DFT-r2SCAN gives Co₃Ge (Pm-3m, cubic) a largest site-resolved magnetic moment of 1.68 Bohr magnetons, an absolute spin polarisation at the Fermi level of 48 % and an energy by which FM order is favored over the best competing order of 11 meV per magnetic atom.
DFT-r2SCAN gives LiRhO2 (Fd-3m) a D_calc of 6.18 g/cm³, a decomposition energy (negative if stable) of 8 meV atom⁻¹ and an E_coh per atom of 4.59 eV per atom.
DFT-HSE06 predicts that Na₂PdTe₂ (Cmc2₁, orthorhombic) has a calculated band gap of 1.1 eV.
DFT-r2SCAN gives V₄Ir₂CN (P-3m1, trigonal) a formation energy per atom of -0.8 eV per atom.